Computed values

Task: estimate the DFT (PBEsol) result for CSi4 (R3m).
Answer: frequency of the lowest Γ-point optical mode (negative values denote imaginary frequencies) 77.81 cm^-1

Q: What does PET-OMat-S (machine-learned potential) give for Al2NP (R3m)?
A: The frequency of the lowest Γ-point optical mode (negative values denote imaginary frequencies) is 157.7 cm^-1.

Task: estimate the PET-OMAD-S (machine-learned potential) result for wurtzite SiGe (biaxially strained by -1.2% in the (11-20) plane).
Answer: frequency of the lowest Γ-point optical mode (negative values denote imaginary frequencies) 62.96 cm^-1

Task: estimate the MACE-MPA-0 (machine-learned potential) result for Ba3In2O3Se3 (Imm2).
Answer: frequency of the lowest Γ-point optical mode (negative values denote imaginary frequencies) -119.1 cm^-1